The (100) surface of AgCd2AlO4 in I-42m (12.6 Å film) was studied in DFT (LDA), where its ionization energy equals 6.79 eV. The (1 0 0) surface of ScIn3GaN5 in Imm2, #44 (5.2 Å thick film) was studied in HISS (remark: doubtful: the cells may differ in a second way, such as a distortion that only some of them made, so their differences needn't come from the stated change), where its ionization energy equals 5.08 eV.